DFT results

LaIn$_3$ (Pm$\bar{3}$m) by PET-OMat-S (machine-learned potential) => G$_{Hill}$ 25.09 GPa, aggregate Young's modulus Y (VRH) 64.05 GPa, elastic modulus C$_{11}$ 79.16 GPa, elastic modulus C$_{12}$ 31.98 GPa, elastic modulus C$_{44}$ 26.15 GPa, Poisson's ratio (Hill) 0.276
Hf$_2$SnGeO$_8$ (Immm), biaxially strained by +1% in the (100) plane by r2SCAN => unit-cell parameter a 6.214 angstrom, lattice constant b 6.725 angstrom, lattice parameter c 6.777 angstrom, mass per unit volume 7.932 g cm⁻³, ⟨d$_{NN}$⟩ 1.978 angstrom, distance from hafnium to the closest atom in its first coordination shell 2.050 angstrom